Simulation summary

We ran r2SCAN, from the Fermi surface on Heusler Cu2TiIn in Fm-3m and found that its direction-averaged plasma frequency is 4.53 eV.
When KAcNb2O7 in Cmc21 is calculated with DFT (r2SCAN), the density is 6.21 g/cc, the decomposition energy (negative if stable) is 30 meV atom⁻¹ and the cohesive energy is 6.47 eV atom⁻¹.
We ran r2SCAN+rVV10 on AgBiSeCl2 in Cmcm and found that its cell volume per atom is 25.0 Å³ per atom.
When Tl3AsO4 in Imm2 is calculated with r2SCAN+rVV10, the E_f is -1.17 eV atom⁻¹.
We ran DFT (r2SCAN) on CaBr2 in Pnma and found that its E_f is -2.24 eV atom⁻¹. Measurements on CaBr2 (Pnnm) find a formation enthalpy of -682.8 kJ/mol.
When NaGa2Al2 in I4/mmm is calculated with DFT (LDA), the magnetic moment is 0.00 Bohr magnetons per atom.
When ordered KBr0.5Cl2.5 in R-3m is calculated with r2SCAN+rVV10, the magnetic moment is 0.00 Bohr magnetons per atom.
When Nb2B2C in R-3m is calculated with DFT-PBE, the density is 7.23 g/cc, the decomposition energy (negative if stable) is 27 meV atom⁻¹, the cohesive energy is 7.51 eV atom⁻¹ and the DOS(E_F) is 0.39 per eV per atom.